optB88-vdW gives In4NPAs2 (P-42m, tetragonal) (remark: doubtful) a density of states within about 0.2 eV of the Fermi level of 0.072 states/eV per atom.
r²SCAN gives TiZrHfN3 (P3m1, trigonal) a density of states within about 0.2 eV of the Fermi level of 0.332 states/eV per atom.